| crystal | space group | case | method | remark | result |
|---|---|---|---|---|---|
| Au2Ca2Ba | Cmc21, orthorhombic | neutral Ca_{Ba} center, 30-atom simulation cell | r²SCAN | - | density of states within about 0.4 eV of the Fermi level 0.645 states/eV per atom |
| Sc5YP6 | C2/m, monoclinic | - | PET-MAD-S 1.6 (machine-learned potential) | - | shear modulus (Hill average) 70.71 GPa; Young's modulus (Hill average) 169.6 GPa; Poisson's ratio (Hill average) 0.199; longitudinal speed of sound in a polycrystal 7.296 km/s; transverse speed of sound in a polycrystal 4.470 km/s; elastic Debye temperature 545.5 K |
| AuAgS4 | P2/c | neutral Ag vacancy, 24-atom cell | r2SCAN-L | - | calculated widest gap near the Fermi level 0.469 eV; calculated gap between filled and empty levels 0.000 eV |
| SnIn2Au2Pd3(11-20) surface | R3m, rhombohedral | film thickness 8.8 Å | HSE06 | doubtful: it includes the strain energy of another functional's geometry | surface energy 0.8 J/m2 |
| AlGa5N4As2 | Cm, monoclinic | Sb_{N} center (site 2 of 4), substitution level 1/12 | SOGGA11 | - | substitution energy 0.8 eV |
| MnRhP | P-62m | Cl substituting for P (next to 3 Mn and 6 Rh), 1 in 9 | HSE06 | doubtful: it includes the strain energy of another functional's geometry | substitution energy 2.4 eV |
| Ga2Mg6Sr | P4/mmm, tetragonal | In_{Mg} center (site 1 of 3), substitution level 1/24 | HSE12s | - | density of states within about 0.4 eV of the Fermi level 0.337 states/eV per atom |
| Sc2SbSe(11-20) surface | P-6m2, hexagonal | film thickness 3.9 Å | HSE06 | doubtful: it includes the strain energy of another functional's geometry | surface energy 0.6 J/m2 |
| Nb2MoCo | Fm-3m | (110) surface, 4.4 Å film | HISS | doubtful: it includes the strain energy of another functional's geometry | surface energy 2.8 J/m2 |
| In3Ni2 | P-3m1, trigonal | Sc_{Ni} center, doped with 8.33% scandium | HSE06 | - | density of states within about 0.4 eV of the Fermi level 0.265 states/eV per atom |
| YZrAs | I4/mmm | (100) surface, 6.1 Å film | HSE06 | - | calculated band gap 0.0 eV |
| Sc2N(0 0 1) surface | I41/amd, tetragonal | film thickness 11.8 Å | PBEsol | - | surface energy 1.3 J/m2 |
| Zn3Mg2S3Te2(11-20) surface | R3m, rhombohedral | film thickness 6.1 Å | WC | - | ionization potential 5.5 eV |
| InNi4Ca2Sb3 | C222, orthorhombic | La_{Ca} center, substitution level 1/6 | HSE06 | - | density of states within about 0.4 eV of the Fermi level 0.387 states/eV per atom |
| Sc3AlO6 | R-3 | Br substituting for O (site 2 of 2), 1 in 24 | r2SCAN+rVV10 | - | net spin moment of the cell 1 μB; largest spin moment on one atom 0.202 μB |
| CuLi5O4 | - | (100)-oriented film, thickness ≈ 10 Å, indices referred to the ordered cell | TASK | - | ionization potential 4.1 eV |
| VZnInF6(11-20) surface | P312, trigonal | film thickness 10.7 Å | r²SCAN | - | magnetic moment 0.2 μB/atom |
| CaZn4Ge3 | P4/mmm | Sn substituting for Ge (8-fold site), 1 in 12 | r²SCAN | - | lattice constant a 4.339 Å; lattice constant c 8.059 Å; mean distance from the doped site to its 8 nearest neighbours 2.721 Å; change in volume per atom 1.900 % |
| HgBe3S4 | P-43m, cubic | - | DD-r2SCANH | - | calculated band gap 3.8 eV |
| Al2Fe5(0001) surface | R-3m, rhombohedral | film thickness 11.6 Å | PBEsol+DMFT | - | largest lasting moment of a d shell in the paramagnet 2.388 μB; largest instantaneous moment of a d shell 2.614 μB |
| orthorhombic WP2 | - | Sr_{W} center, substitution level 1/12 | r2SCAN+SOC | - | density of states within about 0.4 eV of the Fermi level 0.245 states/eV per atom |
| Ga4InCu3Ca2 | P-4m2, tetragonal | Ge_{In} center, substitution level 1/4 | HSE06 | - | substitution energy -0.1 eV |
| Ga2Pd7Sc | I4/mmm, tetragonal | - | HISS | - | density of states within about 0.2 eV of the Fermi level 0.134 states/eV per atom |
| AgCa2O6I | R3, rhombohedral | neutral V_{Ca} center (site 2 of 2), pure-element reservoirs, 30-atom supercell | LDA | doubtful: it includes the strain energy of another functional's geometry | formation energy 9.2 eV |